With HISS, we obtain for oxygen vacancy near the a-Al2O3/a-SiO2 interface (3.0 Å into the amorphous SiO2 from interface 2, at a site bonded to 2 Si) (remark: one site in one model; a metastable level in HSE06; the same calculation in HSE06 missed its lab check) an Et − Ev (+1/0), a-Al2O3 of 2.98 eV.